Relaxed structures from a DFT study of the gas-phase insertion ReCl5 + SiH2 → Re(SiH2Cl)Cl4

They can include metastable forms and fragments. Learned potentials proposed many of the starting structures.

A free molecule (5 Cl, 2 H, 1 Re and 1 Si atoms, triplet), relaxed in ωB97X-D3(BJ):
9
pbc="F F F"
Re -0.279 0.744 -0.581
Cl -0.456 -0.897 -2.183
Cl 0.159 2.037 1.271
Cl 1.175 1.862 -1.791
Cl -2.443 1.356 -0.717
Si 0.68 -1.037 0.759
H 1.101 -2.303 0.133
H 1.431 -0.727 1.988
Cl -1.368 -1.035 1.121

A free molecule (5 Cl, 2 H, 1 Re and 1 Si atoms, singlet), relaxed in ωB97X-D3(BJ):
9
pbc="F F F"
Re -0.75 -0.627 0.091
Cl -0.205 -0.596 2.323
Cl -2.749 0.169 0.549
Cl -0.476 -2.847 -0.145
Cl -1.077 -0.217 -2.146
Si 0.925 1.106 -0.085
H 0.993 1.965 -1.28
H 1.461 1.759 1.122
Cl 1.878 -0.712 -0.428

The reactants' complex (5 Cl, 2 H, 1 Re and 1 Si atoms, triplet), relaxed in ωB97X-D3(BJ):
9
pbc="F F F"
Re 0.921 1.04 0.242
Cl 1.375 2.887 1.467
Cl 1.378 -0.402 1.862
Cl 2.244 1.585 -1.452
Cl 0.39 -1.008 -1.163
Cl -1.254 1.523 0.003
Si -1.618 -1.399 -0.608
H -1.841 -2.738 -1.224
H -1.594 -1.489 0.873
